First-principles data

Compound & System & Functional & Remark & ∫(ρ↑ − ρ↓) dV over the atom's Voronoi cell [electrons] \\
\hline
β-SiC & B–B defect pair (BC–BSi), 3C polytype, charge -1, spin 1/2, about C3v symmetry, nucleus: C with 1 B at 1.70 Å and 3 Si at 1.89 to 1.90 Å, 2.93 Å from the atom with the most spin, mean of 3 alike & r²SCAN on HSE06 geometries & - & 0.044 \\
m-HfO$_2$ & Nb–Sr defect pair (NbHf–SrHf), charge 0, spin 1/2, about C1 symmetry, nucleus: Hf with 7 O at 2.03 to 2.28 Å, 3.89 Å from the atom with the most spin & r²SCAN on HSE06 geometries & this charge is never the stable one & 0.005 \\